First-principles data

ordered Sn0.25Ge0.75 (space group R3m) was studied in LDA, where its V/N equals 25.4 A^3/atom.

ordered Al0.5In0.25Ga0.25Te0.25Se0.75 (space group Cm) was studied in MACE-MPA-0+D3(BJ) (machine-learned potential), where its V/N equals 27.1 A^3/atom.